We ran DFT-PBEsol on C interstitial at the 1/2⟨111⟩ 71° mixed dislocation in cubic Mo (space group Im-3m) (b = 1/2⟨111⟩, line direction ⟨111⟩, slip plane (110), defect spacing of 8.1 Å along the line) and found that its C nearest-neighbour distance at the dislocation core is 2.08 Å, its Löwdin charge on C at the dislocation core is -0.76 e, its separation between the most favourable binding site and the centre of the dislocation core is 1.6 Å and its excess Voronoi volume of the lowest-energy site, evaluated in the undecorated dislocation core is 6.3 %. When interstitial C at the 1/2⟨111⟩ edge dislocation in W (space group Im-3m) (Burgers vector 1/2⟨111⟩, line along ⟨112⟩, glide plane (110), one defect per 7.7 Å of line) is calculated with DFT-PBEsol, the shortest interatomic distance to C in the bulk crystal is 1.94 Å and the Löwdin atomic charge on C (bulk) is -0.69 e.